Calculated properties

amorphous In-Ga-Zn oxide (In:Ga:Zn = 2:1:1), O atom (bonded to 3 In; 3.19 Å from the defect) at interstitial H (charge +1; as a hydroxyl; nearest metals In at 2.5 Å, In at 2.5 Å, Ga at 2.5 Å, Ga at 2.5 Å and In at 2.9 Å) by HSE06 on r2SCAN geometries (remark: such values missed their lab check; a learned potential made the glass) -> ¹⁷O quadrupolar coupling constant C_Q 5.86 MHz
a-In-Zn-O (cation ratio In:Zn = 5:1), O atom (bonded to 4 In at 2.11 to 2.44 Å), defect-free, melt-quenched sample 4 by LAK on r2SCAN geometries (remark: such values missed their lab check; a learned potential made the glass) -> ¹⁷O quadrupolar coupling constant C_Q 1.94 MHz
a-In-Zn-O (cation ratio In:Zn = 1:5), O atom (bonded to 2 In and 2 Zn; 3.05 Å from the defect) at an O vacancy (charge 0; the missing O was bonded to 2 In and 2 Zn; nearest metals Zn at 1.7 Å, In at 1.9 Å, In at 2.3 Å, Zn at 2.3 Å and Zn at 2.9 Å) by LAK on r2SCAN geometries (remark: such values missed their lab check; a learned potential made the glass; it may ionize in a larger cell) -> ¹⁷O quadrupolar coupling constant C_Q 2.93 MHz
a-InGaZnO (In:Ga:Zn = 3:2:1), O atom (bonded to 1 Ga and 2 Zn; to 1 In, 1 Ga and 2 Zn without the defect; 2.84 Å from the defect) at an O vacancy holding one H (charge -1; as H on metal; the missing O was bonded to 1 In, 1 Ga and 2 Zn; nearest metals Ga at 1.8 Å, Zn at 2.1 Å, In at 2.4 Å, Zn at 2.7 Å and Ga at 3.2 Å) by LAK on r2SCAN geometries (remark: such values missed their lab check; a learned potential made the glass; it may ionize in a larger cell; metals trap two of the electrons, and in HSE06 such forms are almost never as stable as charge +1) -> ¹⁷O quadrupolar coupling constant C_Q 2.44 MHz
a-InGaZnO (In:Ga:Zn = 10:1:1), O atom (neighbours Ga at 1.85 Å (which has 4 O), Zn at 1.99 Å (4 O), In at 2.17 Å (6 O), In at 2.43 Å (4 O); 3.06 Å from the defect) at an O vacancy holding two H (charge 0; as two H on metals; the missing O was bonded to 3 In and 1 Ga; nearest metals Ga at 1.8 Å, In at 2.3 Å, In at 2.4 Å, In at 2.5 Å and In at 3.6 Å) by HSE06 on r2SCAN geometries (remark: such values missed their lab check; a learned potential made the glass; includes a lasting rearrangement of the glass; the sign means little, as η is near 1) -> ¹⁷O quadrupolar coupling constant C_Q 1.90 MHz, quadrupole asymmetry parameter η 0.97
amorphous In-Ga-Zn oxide (In:Ga:Zn = 1:4:1), O atom (bonded to 2 Ga and 1 Zn; 2.54 Å from the defect) at an O vacancy holding one H (charge +1; as H on metal; the missing O was bonded to 3 Ga and 1 Zn; nearest metals Ga at 1.8 Å, Ga at 2.0 Å, Ga at 2.4 Å, Zn at 2.6 Å and Ga at 3.6 Å) by r2SCAN meta-GGA (remark: such values missed their lab check; a learned potential made the glass) -> ¹⁷O quadrupolar coupling constant C_Q 6.05 MHz, quadrupole asymmetry parameter η 0.55
amorphous Ga-Zn oxide (Ga:Zn = 5:1), O atom (bonded to 2 Ga and 1 Zn; 2.87 Å from the defect) at an O vacancy (charge +2; the missing O was bonded to 3 Ga; nearest metals Ga at 2.0 Å, Ga at 2.2 Å, Ga at 2.2 Å, Ga at 3.1 Å and Ga at 3.6 Å) by LAK on r2SCAN geometries (remark: such values missed their lab check; a learned potential made the glass) -> ¹⁷O quadrupolar coupling constant C_Q 4.70 MHz
InGaZnO4 with an amorphous structure, O atom (bonded to 1 In, 1 Ga and 2 Zn; 3.23 Å from the defect) at an O vacancy with one H 2.6 Å away (charge -1; as H on metal; the missing O was bonded to 1 In, 1 Ga and 1 Zn; the metals nearest to the vacant site are In at 1.5 Å, Ga at 1.6 Å, Ga at 2.6 Å, Ga at 3.5 Å and Ga at 3.6 Å) by HSE06 on r2SCAN geometries (remark: such values missed their lab check; a learned potential made the glass; the structure isn't a minimum in HSE06; metals trap two of the electrons, and in HSE06 such forms are almost never as stable as charge +1) -> ¹⁷O quadrupolar coupling constant C_Q -2.41 MHz
a-In-Zn-O (cation ratio In:Zn = 2:1), O atom (bonded to 2 In and 2 Zn; 2.55 Å from the defect) at an O vacancy (charge 0; the missing O was bonded to 4 In; nearest metals In at 1.4 Å, In at 2.0 Å, In at 2.4 Å, In at 2.8 Å and Zn at 3.7 Å) by HSE06 on r2SCAN geometries (remark: such values missed their lab check; a learned potential made the glass) -> ¹⁷O quadrupolar coupling constant C_Q 2.94 MHz
In2O3 with an amorphous structure, O atom (bonded to 4 In; 3.35 Å from the defect) at interstitial H (charge -1; as a hydroxyl; nearest metals In at 2.3 Å, In at 2.7 Å, In at 2.7 Å, In at 2.8 Å and In at 3.1 Å) by r2SCAN meta-GGA (remark: such values missed their lab check; a learned potential made the glass; it may ionize in a larger cell; metals trap two of the electrons, and in HSE06 such forms are almost never as stable as charge +1; includes a lasting rearrangement of the glass; the sign means little, as η is near 1) -> ¹⁷O quadrupolar coupling constant C_Q 2.53 MHz, quadrupole asymmetry parameter η 0.99
a-Ga-Zn-O (cation ratio Ga:Zn = 1:5), O atom (bonded to 4 Zn; 3.78 Å from the defect) (the lower in coupling of 2 such) at interstitial H (charge -1; as a hydroxyl; nearest metals Zn at 2.3 Å, Zn at 2.4 Å, Zn at 2.6 Å, Ga at 2.6 Å and Zn at 2.6 Å) by HSE06 on r2SCAN geometries (remark: such values missed their lab check; a learned potential made the glass; metals trap two of the electrons, and in HSE06 such forms are almost never as stable as charge +1; includes a lasting rearrangement of the glass) -> ¹⁷O quadrupolar coupling constant C_Q -1.01 MHz
amorphous In-Ga-Zn oxide (In:Ga:Zn = 2:3:1), O atom (bonded to 4 In; 2.73 Å from the defect) at interstitial H (charge -1; as H on metal; nearest metals In at 1.8 Å, In at 2.1 Å, Ga at 2.7 Å, Ga at 2.8 Å and In at 3.2 Å) by HSE06 on r2SCAN geometries (remark: such values missed their lab check; a learned potential made the glass; the structure isn't a minimum in HSE06; usually not the lowest form at this charge; includes a lasting rearrangement of the glass) -> ¹⁷O quadrupolar coupling constant C_Q 1.16 MHz
amorphous Ga-Zn oxide (Ga:Zn = 2:1), O atom (bonded to 2 Ga and 1 Zn; 3.33 Å from the defect) at an O vacancy (charge 0; the missing O was bonded to 2 Ga and 1 Zn; nearest metals Ga at 1.4 Å, Ga at 1.7 Å, Zn at 2.1 Å, Ga at 3.5 Å and Ga at 3.8 Å) by LAK on r2SCAN geometries (remark: such values missed their lab check; a learned potential made the glass) -> ¹⁷O quadrupolar coupling constant C_Q 4.66 MHz
a-Ga-Zn-O (cation ratio Ga:Zn = 1:2), O atom (bonded to 1 Ga and 2 Zn at 1.81 to 1.96 Å), defect-free, melt-quenched sample 6 by r2SCAN with semicore states (remark: such values missed their lab check; a learned potential made the glass) -> ¹⁷O quadrupolar coupling constant C_Q 3.66 MHz
amorphous In-Ga-Zn oxide (In:Ga:Zn = 1:1:2), O atom (bonded to 1 In, 1 Ga and 2 Zn at 1.84 to 2.21 Å), defect-free, quenched sample 8 by LAK on r2SCAN geometries (remark: such values missed their lab check; a learned potential made the glass) -> ¹⁷O quadrupolar coupling constant C_Q 3.55 MHz
a-Ga-Zn-O (cation ratio Ga:Zn = 1:1), O atom (bonded to 2 Ga and 2 Zn; 3.89 Å from the defect) at interstitial H (charge -1; as a hydroxyl; nearest metals Ga at 2.4 Å, Ga at 2.6 Å, Zn at 2.7 Å, Ga at 2.8 Å and Ga at 2.8 Å) by r2SCAN meta-GGA (remark: such values missed their lab check; a learned potential made the glass; metals trap two of the electrons) -> ¹⁷O quadrupolar coupling constant C_Q 3.20 MHz, quadrupole asymmetry parameter η 0.18
amorphous In-Ga oxide (In:Ga = 1:2), O atom (bonded to 2 In and 2 Ga; to 1 In and 2 Ga without the defect; 2.84 Å from the defect) at interstitial H (charge -1; as H on metal; nearest metals Ga at 1.8 Å, In at 2.0 Å, In at 2.1 Å, Ga at 3.0 Å and Ga at 3.6 Å) by r2SCAN meta-GGA (remark: such values missed their lab check; a learned potential made the glass; usually not the lowest form at this charge) -> ¹⁷O quadrupolar coupling constant C_Q -2.29 MHz, quadrupole asymmetry parameter η 0.84
a-InGaZnO (In:Ga:Zn = 2:1:3), O atom (bonded to 1 Ga and 2 Zn; 3.70 Å from the defect) at an O vacancy holding one H (charge -1; as H on metal; the missing O was bonded to 1 In, 1 Ga and 1 Zn; nearest metals Zn at 1.7 Å, Ga at 1.7 Å, In at 2.3 Å, In at 2.8 Å and Zn at 3.2 Å) by r2SCAN meta-GGA (remark: such values missed their lab check; a learned potential made the glass; it may ionize in a larger cell; metals trap two of the electrons, and in HSE06 such forms are almost never as stable as charge +1) -> ¹⁷O quadrupolar coupling constant C_Q 5.06 MHz, quadrupole asymmetry parameter η 0.61
a-InGaZnO (In:Ga:Zn = 5:1:6), O atom (bonded to 2 In and 1 Zn at 1.94 to 2.22 Å), defect-free, melt-quenched sample 7 by LAK on r2SCAN geometries (remark: such values missed their lab check; a learned potential made the glass; the sign means little, as η is near 1) -> ¹⁷O quadrupolar coupling constant C_Q 2.40 MHz
a-InGaZnO (In:Ga:Zn = 1:2:1), O atom (bonded to 2 Ga and 1 Zn; 3.64 Å from the defect) at interstitial H (charge -1; as a hydroxyl; nearest metals Ga at 2.5 Å, In at 2.7 Å, In at 3.0 Å, Ga at 3.1 Å and Zn at 3.1 Å) by HSE06 on r2SCAN geometries (remark: such values missed their lab check; a learned potential made the glass; it may ionize in a larger cell; metals trap two of the electrons, and in HSE06 such forms are almost never as stable as charge +1) -> ¹⁷O quadrupolar coupling constant C_Q 5.31 MHz
a-In-Zn-O (cation ratio In:Zn = 1:3), O atom (bonded to 2 In and 2 Zn at 1.96 to 2.16 Å), defect-free, melt-quenched sample 7 by LAK on r2SCAN geometries (remark: such values missed their lab check; a learned potential made the glass) -> ¹⁷O quadrupolar coupling constant C_Q 1.57 MHz
a-In-Zn-O (cation ratio In:Zn = 1:1), O atom (bonded to 1 In and 3 Zn; 3.22 Å from the defect) at an O vacancy (charge 0; the missing O was bonded to 2 In and 2 Zn; nearest metals Zn at 1.7 Å, In at 1.8 Å, In at 2.1 Å, Zn at 2.3 Å and Zn at 3.0 Å) by HSE06 on r2SCAN geometries (remark: such values missed their lab check; a learned potential made the glass) -> ¹⁷O quadrupolar coupling constant C_Q 2.64 MHz
a-In-Ga-O (cation ratio In:Ga = 1:5), O atom (bonded to 3 Ga at 1.86 to 1.88 Å) (the 2nd highest in coupling of 3 such), defect-free, melt-quenched sample 4 by r2SCAN with semicore states (remark: such values missed their lab check; a learned potential made the glass) -> ¹⁷O quadrupolar coupling constant C_Q 6.23 MHz
a-In-Zn-O (cation ratio In:Zn = 1:2), O atom (bonded to 4 Zn; 2.78 Å from the defect) at interstitial H (charge +1; as a hydroxyl; nearest metals Zn at 2.4 Å, Zn at 2.5 Å, Zn at 2.6 Å, Zn at 2.7 Å and In at 2.7 Å) by LAK on r2SCAN geometries (remark: such values missed their lab check; a learned potential made the glass) -> ¹⁷O quadrupolar coupling constant C_Q 4.17 MHz
a-InGaZnO (In:Ga:Zn = 2:1:2), O atom (bonded to 2 In, 1 Ga and 1 Zn; 2.62 Å from the defect) at interstitial H (charge -1; as H on metal; nearest metals Zn at 1.7 Å, Zn at 1.8 Å, In at 3.0 Å, Ga at 3.0 Å and In at 3.2 Å) by HSE06 on r2SCAN geometries (remark: such values missed their lab check; a learned potential made the glass; usually not the lowest form at this charge) -> ¹⁷O quadrupolar coupling constant C_Q 3.89 MHz
amorphous In-Ga-Zn oxide (In:Ga:Zn = 3:1:1), O atom (bonded to 4 In at 2.08 to 2.28 Å), defect-free, quenched sample 8 by r2SCAN with semicore states (remark: such values missed their lab check; a learned potential made the glass) -> ¹⁷O quadrupolar coupling constant C_Q -1.16 MHz
a-In-Ga-O (cation ratio In:Ga = 2:1), O atom (bonded to 3 In and 1 Ga; 2.60 Å from the defect) at an O vacancy (charge 0; the missing O was bonded to 2 In and 1 Ga; nearest metals In at 1.9 Å, In at 2.1 Å, Ga at 2.2 Å, In at 3.6 Å and In at 3.6 Å) by HSE06 on r2SCAN geometries (remark: such values missed their lab check; a learned potential made the glass; it may ionize in a larger cell) -> ¹⁷O quadrupolar coupling constant C_Q -3.38 MHz
a-InGaZnO (In:Ga:Zn = 1:3:2), O atom (bonded to 2 In and 2 Zn; 2.92 Å from the defect) at an O vacancy (charge +2; the missing O was bonded to 1 In, 2 Ga and 1 Zn; nearest metals In at 2.0 Å, Ga at 2.3 Å, Zn at 2.4 Å, Ga at 2.4 Å and In at 2.7 Å) by r2SCAN meta-GGA (remark: such values missed their lab check; a learned potential made the glass; includes a lasting rearrangement of the glass) -> ¹⁷O quadrupolar coupling constant C_Q -1.80 MHz, quadrupole asymmetry parameter η 0.17
a-InGaZnO (In:Ga:Zn = 1:1:4), O atom (bonded to 1 In and 3 Zn; 3.31 Å from the defect) at an O vacancy (charge +2; the missing O was bonded to 1 In and 3 Zn; nearest metals Zn at 1.8 Å, Zn at 2.0 Å, Zn at 2.2 Å, In at 2.4 Å and Ga at 3.5 Å) by LAK on r2SCAN geometries (remark: such values missed their lab check; a learned potential made the glass; the sign means little, as η is near 1) -> ¹⁷O quadrupolar coupling constant C_Q -1.88 MHz
Ga2O3 with an amorphous structure, O atom (bonded to 3 Ga; 3.77 Å from the defect) at an O vacancy holding two H (charge +2; as one H on metal and a hydroxyl; the missing O was bonded to 3 Ga; nearest metals Ga at 1.8 Å, Ga at 1.8 Å, Ga at 2.3 Å, Ga at 2.9 Å and Ga at 3.3 Å) by r2SCAN meta-GGA (remark: such values missed their lab check; a learned potential made the glass) -> ¹⁷O quadrupolar coupling constant C_Q 4.66 MHz, quadrupole asymmetry parameter η 0.63